{"compound": "O6ScTi2V", "space_group": "P1, No. 1", "method": "r2SCAN+U", "volume per atom [Å³/atom]": 11}